Computed values

When a freestanding 0.64-nm-thick (0001)-oriented thin film of hexagonal Ru [P6_3/mmc] (3 atomic layers, with 7.9 H atoms/nm² adsorbed in an ordered layer on the top face) is calculated with DFT-r2SCAN, the vertical distance of hydrogen above the slab's uppermost atom is 1.04 angstrom and the shortest H(ads)–Ru interatomic distance is 1.87 angstrom.
When a freestanding 1.16-nm-thick (100)-oriented thin film of cubic Ir [Fm-3m] (6 atomic layers, with 6.7 H atoms/nm² adsorbed in an ordered layer on the top face) is calculated with DFT-r2SCAN, the vertical distance of hydrogen above the slab's uppermost atom is 1.16 angstrom and the shortest H(ads)–Ir interatomic distance is 1.79 angstrom.
When a free-standing 0.62 nm thick (111) film of NiSi2 [Fm-3m] (6 atomic layers, both faces Si-terminated and cut 0.78 Å above the next Ni layer, with 8 H atoms/nm² adsorbed in an ordered layer on the top face) is calculated with DFT-r2SCAN (remark: magnetic here, unlike the bulk, perhaps spuriously), the vertical distance of hydrogen above the slab's uppermost atom is 1.49 angstrom and the shortest H(ads)–Si interatomic distance is 1.49 angstrom.
We ran DFT-PBEsol on a free-standing 1.2 nm thick (110) film of CoAl [Pm-3m] (6 atomic layers, with 8.9 H atoms/nm² adsorbed in an ordered layer on the top face) and found that its vertical distance of hydrogen above the slab's uppermost atom is 0.88 angstrom and its shortest H(ads)–Co interatomic distance is 1.71 angstrom.